Calculated properties

Calculations on the gas-phase reaction TiCp2Me2 + HF → TiCpMe2F + CpH with CCSD(T)//PBE0-D3(BJ) (remark: not checked against measurements) yield a reaction enthalpy at 298 K of -21.6 kJ/mol. Calculations on the metathesis reaction HfF4 + AlI3 → HfF3I + AlFI2 in the gas phase with CCSD(T)//ωB97X-D3(BJ) (remark: not checked against measurements) yield a reaction enthalpy at 298 K of 2.5 kJ/mol. With CCSD(T)//PBE0-D3(BJ), we obtain for the gas-phase reaction Ru(MeCp)(dmpd) + H2 → Ru(MeCp)H + Hdmpd (dmpd: 2,4-dimethylpentadienyl) (remark: not checked against measurements) a reaction enthalpy at 298 K of 293.3 kJ/mol. With PW6B95-D3(BJ)//ωB97X-D3(BJ), we obtain for the gas-phase reaction MoOCl4 + SiH3OH → MoO(OSiH3)Cl3 + HCl (second reactant: a molecular model of a lone silanol, in its smallest model; surface modeled: silica) (remark: not checked against measurements) a reaction enthalpy at 298 K of -18.9 kJ/mol. Calculations on the gas-phase oxidative addition Rh(acac)(cod) + HI → RhH(acac)(cod)I (acac: acetylacetonate, cod: 1,5-cyclooctadiene) with PBE0-D3(BJ)//ωB97X-D3(BJ) (remark: the same calculation in ωB97M-V missed its lab check on transition metals' reaction enthalpies) yield a reaction enthalpy at 298 K of -33.1 kJ/mol. Calculations on the gas-phase reaction In(NEt2) → InH + EtN=CHMe with ωB97M(2)//PBE0-D3(BJ) (remark: not checked against measurements) yield a reaction enthalpy at 298 K of 133.5 kJ/mol. Calculations on the gas-phase reaction Rh(allyl)(CO)2 + NH3 → Rh(NH2)(CO)2 + propene with CCSD(T)//PBE0-D3(BJ) (remark: not checked against measurements) yield a reaction enthalpy at 298 K of 113.1 kJ/mol. With CCSD(T)//ωB97X-D3(BJ), we obtain for the abstraction reaction MoO2Cl2 + SiH3 → MoO2Cl + SiH3Cl in the gas phase (remark: the same calculation in ωB97M-V missed its lab check on transition metals' reaction enthalpies) a reaction enthalpy at 298 K of -44.1 kJ/mol. Calculations on the gas-phase reaction Al(CH3CH(CH2)CH3)2(dmap) → Al(CH3CH(CH2)CH3)2 + dmap (dmap: 1-dimethylamino-2-propoxide) with r²SCAN+rVV10//PBE0-D3(BJ) (remark: not checked against measurements) yield a reaction enthalpy at 298 K of 532.3 kJ/mol. Calculations on the abstraction reaction BBr3 + SiCl3 → BBr2 + SiBrCl3 in the gas phase with ωB97M-V//ωB97X-D3(BJ) yield a reaction enthalpy at 298 K of 32.1 kJ/mol, a Gibbs energy of reaction at 100 °C and 1 bar of 30.7 kJ/mol, a Gibbs energy of reaction at 200 °C and 1 bar of 30.4 kJ/mol, a Gibbs energy of reaction at 300 °C and 1 bar of 30.0 kJ/mol and a Gibbs energy of reaction at 400 °C and 1 bar of 29.7 kJ/mol. With PW6B95-D3(BJ)//ωB97X-D3(BJ), we obtain for the metathesis reaction HfCl4 + Zn(C2H5)2 → Hf(C2H5)Cl3 + Zn(C2H5)Cl in the gas phase (remark: not checked against measurements) a reaction enthalpy at 298 K of 19.5 kJ/mol. Calculations on the gas-phase reaction Al(CH3)3 + Si(OH)(OSiH3)3 → Al(OSi(OSiH3)3)(CH3)2 + CH4 (second reactant: a molecular model of a lone silanol; surface modeled: silica) with PW6B95-D3(BJ)//ωB97X-D3(BJ) (remark: not checked against measurements; the new group bends back onto the metal, which a surface may not allow) yield a reaction enthalpy at 298 K of -189.5 kJ/mol.